Q: What does SOGGA give for Sc2HgAl (P4/mmm)?
A: The V/N is 19.8 Å³ per atom.

Q: What does DFT (PBEsol) give for Hf2Si (I4/mcm, tetragonal) (uniaxial strain ∥ [110]: -2%) (remark: without LO-TO splitting)?
A: The top zone-centre optical mode is 360 cm⁻¹.

Task: estimate the r²SCAN+SOC result for InCu2Sn4 (R-3m).
Answer: electronic density of states near the Fermi level (within about 0.2 eV) 0.364 states/eV per atom

Task: estimate the vdW-DF-cx result for PdNiIn2 (P4/mmm, tetragonal).
Answer: V/N 16.4 Å³ per atom

Task: estimate the SevenNet-0 (machine-learned potential) result for Ce2Rh (R-3m, rhombohedral) (remark: doubtful: it relaxed to a cell whose proportions differ from the given one's by over 8%).
Answer: E_f -0.45 eV/atom

Q: What does DFT-LDA give for Mg2ZnC3N6 (C2/m, monoclinic)?
A: The calculated bandgap is 2.81 eV.

Task: estimate the SevenNet-0 (machine-learned potential) result for BaGa2Sn3 (P6/mmm).
Answer: bulk modulus 38 GPa

Q: What does r2SCAN meta-GGA give for Sn2PbSi (P-6m2, hexagonal) (-3% uniaxial deformation along [0001], cell otherwise fixed) (remark: without LO-TO splitting)?
A: The top zone-centre optical mode is 426 cm⁻¹.

Q: What does HISS give for Mo5Si (Cmmm)?
A: The V/N is 14.7 Å³ per atom.

Task: estimate the DFT (PBEsol) result for ZrCdGa2 (P4/mmm, tetragonal) (pressure: 1.5 GPa).
Answer: frequency of the lowest Γ-point optical mode (negative values denote imaginary frequencies) 115.4 cm⁻¹

Task: estimate the GFN1-xTB (tight binding) result for Ge2Sn3 (R3m, rhombohedral).
Answer: frequency of the lowest Γ-point optical mode (negative values denote imaginary frequencies) 20.27 cm⁻¹

Q: What does PET-OMAD-S (machine-learned potential) give for YGa2AlAs4 (I-42m)?
A: The Hill-averaged shear modulus G_H is 15.02 GPa, the modulus of elasticity (Hill average) is 41.61 GPa, the C11 is 76.36 GPa, the C12 is 52.35 GPa, the C13 is 52.39 GPa and the C33 is 76.90 GPa.